amorphous InGaZnO4, O atom (bonded to 2 In, 1 Ga and 1 Zn at 1.94 to 2.31 Å), defect-free, quenched sample 1 by LAK on r²SCAN geometries (remark: such values missed their lab check; a learned potential made the glass) -> C_Q (e²qQ/h) of ¹⁷O 1.65 MHz